Task: estimate the GGA-PBEsol result for ordered In0.75Ga0.25P (Amm2, orthorhombic) (ε_biax = -1.5% in the (001) plane).
Answer: directionally averaged hole effective mass (harmonic mean) 0.139 m_e, E(ε) − E(0) 3.471 meV atom⁻¹ and average in-plane stress (σ_xx + σ_yy)/2 (tensile > 0) -1.536 GPa

Task: estimate the GFN1-xTB (tight binding) result for Ga3AlAs4 (Pmm2) (-1% biaxial strain in the (100) plane) (remark: without LO-TO splitting).
Answer: highest optical phonon frequency at Γ 335 cm-1

Q: What does HSE03 give for GeSi5 (P31m) (on the lattice of SnSi5)?
A: The calculated energy band gap is 1.0 eV.

Task: estimate the rVV10 result for Ti3NbO8 (P2/m).
Answer: atomic volume 11 Å^3/atom

Task: estimate the PET-OMat-S+D3(BJ) (machine-learned potential) result for cesium fluoride (P63/mmc, hexagonal).
Answer: shear modulus (VRH average) 3.35 GPa, VRH Young's modulus 9.46 GPa, energy relative to the rock-salt phase 46.84 meV atom⁻¹ and Voigt-Reuss-Hill Poisson ratio ν_VRH 0.411
Experimentally, CsF (NaCl structure, Fm-3m) has a shear modulus of 9.61 GPa (polycrystal, 298 K, Voigt-Reuss-Hill average of single-crystal constants, from single-crystal elastic constants), a Young's modulus of 25.41 GPa (polycrystal, 298 K, Voigt-Reuss-Hill average of single-crystal constants, from single-crystal elastic constants) and a Poisson's ratio of 0.323 (polycrystal, 298 K, Voigt-Reuss-Hill average of single-crystal constants, from single-crystal elastic constants).

Task: estimate the PW91 result for scandium aluminate (R3c, rhombohedral) (remark: doubtful).
Answer: CBM effective mass 2.89 m_e

Q: What does DFT-LDA give for NiAs-type nickel bismuthide?
A: The lowest optical phonon frequency at Γ (imaginary shown as negative) is 97.52 cm-1.

Task: estimate the PET-OMAD-S (machine-learned potential) result for CdSiN2 (R3m, rhombohedral).
Answer: lowest optical phonon frequency at Γ (imaginary shown as negative) 115.7 cm-1